DFT results

Task: estimate the optB88-vdW result for Hf$_2$Ti$_2$In (Immm, #71).
Answer: density of states within about 0.4 eV of the Fermi level 1.173 states/eV per atom

Q: What does r2SCAN meta-GGA give for AlGa$_3$N$_3$As (Cm, #8)?
A: The density of states within about 0.4 eV of the Fermi level is 0.052 states/eV per atom, the highest zone-centre vibration of the computed cell is 603.2 cm⁻¹ and the energy of mixing from Ga4N3As and Al4N3As in the Cm structure is -5.819 meV/atom.

Q: What does r2SCAN+SOC give for ZrMoCN (P$\bar{6}$, #174)?
A: The density of states within about 0.4 eV of the Fermi level is 0.438 states/eV per atom.

Task: estimate the r2SCAN meta-GGA result for Ba$_4$Pt$_2$ZnCuSb$_4$ (Imm2, #44) (-1% uniaxial strain parallel to [001]).
Answer: density of states within about 0.4 eV of the Fermi level 0.215 states/eV per atom, energy relative to the unstrained cell 0.815 meV/atom and uniaxial stress, positive in tension -0.931 GPa

Task: estimate the r2SCAN meta-GGA result for CrCu$_3$Te$_2$Se$_2$ (Cmm2, #35).
Answer: density of states within about 0.4 eV of the Fermi level 0.444 states/eV per atom, spin polarisation near the Fermi level 38.24 %, highest zone-centre vibration of the computed cell 311.2 cm⁻¹, largest spin moment on one atom 2.142 μB and energy of mixing from CrCu3Se4 and CrCu3Te4 in the P-43m structure 2.266 meV/atom

Task: estimate the HSE06 hybrid DFT result for Hf$_3$TaSe$_6$Te$_2$ (P2/m, #10).
Answer: density of states within about 0.4 eV of the Fermi level 0.238 states/eV per atom

Q: What does HSE06 hybrid DFT give for MoN (molybdenum mononitride) (I4/mmm, #139) (using the CrN cell parameters)?
A: The density of states within about 0.4 eV of the Fermi level is 0.572 states/eV per atom and the highest zone-centre vibration of the computed cell is 546.5 cm⁻¹.

Q: What does DFT (PBEsol) give for Nb4Au (I4/m)?
A: The density of states within about 0.4 eV of the Fermi level is 0.985 states/eV per atom and the highest zone-centre vibration of the computed cell is 229.4 cm⁻¹.

Q: What does HSE06 hybrid DFT give for Ag$_2$Ge$_2$Si$_2$As$_5$P (P1, #1)?
A: The density of states within about 0.4 eV of the Fermi level is 0.091 states/eV per atom and the energy of mixing from AgGeSiP3 and AgGeSiAs3 in the Cm structure is 7.130 meV/atom.

Q: What does DFT (PBEsol) give for LuCd (R-3m)?
A: The density of states within about 0.4 eV of the Fermi level is 0.773 states/eV per atom.

Task: estimate the DFT-LDA result for Au$_9$CdIn$_2$ (P$\bar{3}$m1, #164).
Answer: density of states within about 0.4 eV of the Fermi level 0.323 states/eV per atom

Q: What does DFT (PBEsol) give for La$_2$Pd$_4$PtAu$_3$Ag$_2$ (Pm, #6)?
A: The density of states within about 0.4 eV of the Fermi level is 0.353 states/eV per atom, the shear modulus (Hill average) is 50.04 GPa, the Young's modulus (Hill average) is 134.1 GPa, the highest zone-centre vibration of the computed cell is 256.1 cm⁻¹, the energy of mixing from LaPd2Pt2Ag and LaPd2Au2Ag in the Imm2 structure is -4.739 meV/atom and the Poisson's ratio (Hill average) is 0.340.